[DFT-PBEsol] YNbO4 (P21), -2% equibiaxial strain in (001): CBM effective mass = 1.51 m₀
[DFT (LDA)] TaWCo3Cu (R3m): formation energy = -0.06 eV/atom
[MACE-MPA-0+D3(BJ) (machine-learned potential)] RuNiSi2 (P21), under uniaxial strain of -1.6% in the [001] direction: energy difference ΔE with respect to the unstrained lattice = 2.225 meV per atom, σ (uniaxial, tension positive) = -3.844 GPa
[DFT-PBEsol] B2 IrAl (Pm-3m), at 6 gigapascals: near-Fermi-level density of states (DOS, window half-width ≈ 0.2 eV) = 0.248 states/eV per atom, mean magnitude of the group velocity on the Fermi surface = 4.835 10⁵ m/s
[DFT-PBE] WVO4 (P21/c), +0.8% equibiaxial strain in (010): magnetic moment per atom = 0.40 Bohr magnetons per atom
[EAM (force field)] Co2NiAg (R3m) (remark: without LO-TO splitting): highest-frequency Γ mode without LO–TO splitting = 287 1/cm
[PBE+D3(BJ)] InGaSSe (P-6m2), under uniaxial strain of -2% in the [1-100] direction: theoretical VBM–CBM gap = 0.73 eV
[DFT-PBE] AgAlB4C4 (P2/m), under uniaxial strain of -0.5% in the [001] direction: lattice constant a = 4.717 Å, unit cell dimension b = 2.767 Å, c-axis lattice parameter = 7.609 Å, mass density = 3.895 g/cc, mean distance to the closest neighbouring atom = 1.685 Å, shortest C–neighbor distance in the first coordination shell = 1.544 Å
[DFT-PBEsol] NiTi2 (Fm-3m) (remark: without LO-TO splitting): highest-frequency Γ mode without LO–TO splitting = 259 1/cm
[DFT (LDA)] AlTaO4 (Pbcn), -2% equibiaxial strain in (100) (remark: doubtful: the k-points may have missed a band edge, or a crossing of bands): theoretical VBM–CBM gap = 3.11 eV
[DFT-PBE] In4AlP3Sb2 (Cm) (remark: doubtful: it includes the strain energy of another functional's geometry): formation energy = -0.19 eV/atom
[DFT-PBEsol] AlB2-type NbB2, under uniaxial strain of +1.5% in the [1-100] direction: near-Fermi-level density of states (DOS, window half-width ≈ 0.2 eV) = 0.326 states/eV per atom, mean magnitude of the group velocity on the Fermi surface = 8.262 10⁵ m/s, energy difference ΔE with respect to the unstrained lattice = 3.433 meV per atom, σ (uniaxial, tension positive) = 7.661 GPa